Simulation summary

[LAK on r2SCAN+rVV10 geometries] 2H-MoSe2 (P63/mmc) substitutionally doped with zirconium to 6.7×10²⁰ cm⁻³ (4.17% of the molybdenum sites), neutral dopants periodically arranged in the layered bulk, cell fixed to the undoped r2SCAN+rVV10 one, spin-orbit interaction omitted (remark: not checked against measurements): energy of the conduction-band valley at fractional position 0.25 along the K→H line relative to the conduction-band minimum, undoped host = 0.172 eV, doping-induced change in the energy of the conduction valley at 0.25 of the way along K→H relative to the CBM = 0.015 eV, depth of the K hole valley below the top of the valence band in the undoped host = 0.315 eV, change on doping of the energy by which the K valence valley sits below E_V = -0.069 eV
[r2SCAN on r2SCAN+rVV10 geometries] Si30C10O55H30 supercell representing OSG (SiCOH) with 1 terminal methyl per 3 Si, reaction Si-O + CH3OH → Si-OCH3 + H-O of one molecule with one Si-O bond, averaged over 3 representative bonds (remark: the same calculation in r2SCAN+rVV10 missed its lab check on reaction energies; the glass is a bond-switching model): reaction energy ΔE referenced to the isolated molecule and the bare glass, negative if favorable = 0.70 eV
[r2SCAN on r2SCAN+rVV10 geometries] bare Cu(111) surface, Al atom (in C2H6Al; bonded to 2 C, and to 3 Cu of the surface) of the adsorbed product of the step AlMe3 → AlMe2* + Me*, surface concentration Γ = 1.14 nm⁻² (remark: the product may have lower forms): ground-state Bader charge of Al = 2.03 e, Bader charge of Al with the core hole (hole charge included) = 1.29 e, gain in QTAIM electron population of the adsorbate due to the core hole (exaggerates the charge transfer) = 1.45
[r2SCAN+rVV10] bare Ir(111) surface, surface Ir atom (bonded to H and 9 Ir; level with the adsorbate-free surface's top heavy atom; one of 2 alike) beside the adsorbed product of the step NMe2* → MeN=CH2* + H* (earlier: NMe2 is adsorbed alone), surface concentration Γ = 0.98 nm⁻² (remark: the product may have lower forms): bond length d(Ir-H) = 1.91 Å, minimum Ir–Ir bond length = 2.65 Å, longest Ir–Ir bond = 2.84 Å
[DFT (r2SCAN)] monoclinic HfO2, nearest-neighbor Ba_Hf–Si_Hf pair, charge state -2 (remark: such values missed their lab check): O 1s binding energy shift relative to defect-free bulk in the initial-state approximation (single atom 3.3 Å from the defect centre) = -0.86 eV, O 1s binding energy shift relative to defect-free bulk in the initial-state approximation (single atom 3.4 Å from the defect centre) = -1.00 eV, initial-state O 1s core-level binding-energy shift relative to the perfect crystal (single atom 3.5 Å from the defect center, lower value of the 2 inequivalent sites at that distance) = -1.33 eV, initial-state O 1s core-level binding energy shift relative to the pristine crystal for an atom 3.5 Å from the defect center (higher value of 2 inequivalent site types at that distance) = 0.18 eV, O 1s binding energy shift relative to defect-free bulk in the initial-state approximation (single atom 3.6 Å from the defect centre) = -1.06 eV, O 1s binding energy shift relative to defect-free bulk in the initial-state approximation (single atom 4.2 Å from the defect centre) = -0.81 eV
[harmonic transition-state theory on r2SCAN+rVV10//rev-vdW-DF2] splitting of surface-bound Si3H8 into adsorbed SiH3SiHSiH3 and one hydrogen adatom on the silicon-terminated (10-12) face of NbSi2 precovered with 5.2 iodine atoms per square nanometer, 1.53 nm² of surface per periodic cell (remark: the same calculation in rev-vdW-DF2 missed its lab check on clean surfaces' barriers; the surface itself rearranges; the layer rearranges into a higher form than its reference, and a lower one may exist): log10 of the reverse rate constant in s⁻¹ at 300 °C, per site at unit coverages = 5.7
[RPBE ΔSCF on r2SCAN+rVV10 geometries] bare NiAl(110), F atom (bonded to Al of the surface) of reacted SF4 (split into S (on Al and Ni), 2 × F (on Al and Ni) and 2 × F (on Al)), coverage 1.08 per nm² (remark: not checked against measurements; other products may be lower): ΔE_B(F 1s) + Φ(adsorbate-free surface), relative to the average over 4 F bonded to S in gaseous SF4 = -5.06 eV
[LAK on r2SCAN geometries] amorphous indium-gallium oxide (3:1 In:Ga), O atom (bonded to 2 In and 2 Ga; 3.26 Å from the defect) at an O vacancy (charge 0; the missing O was bonded to 2 In and 1 Ga; nearest metals In at 1.6 Å, Ga at 1.6 Å, In at 2.3 Å, In at 3.2 Å and Ga at 3.5 Å) (remark: such values missed their lab check; a learned potential made the glass): ¹⁷O quadrupole coupling C_Q (eQV_zz/h) = 2.73 MHz